Computed values

Ba2PdF6 [I4/mmm] | DFT-PBEsol (remark: doubtful: a missing or small moment may come from starting with too little spin, or none) | electronic density of states near the Fermi level (within about 0.2 eV): 0.156 states/eV per atom
C16Co2F24Se8 [P-1], at the lattice parameters of C16Co2F24S8 | PBEsol+SOC | maximum local spin moment: 0.014 Bohr magnetons
GaCo2Sc [Cmcm] | MACE-MPA-0 (machine-learned potential) (remark: doubtful: it relaxed to a cell whose proportions differ from the given one's by over 8%; without LO-TO splitting) | highest optical phonon frequency at Γ: 237 cm-1
Nb5Ti4 [P-3m1] | SG4 | cell volume per atom: 17.0 Å3/atom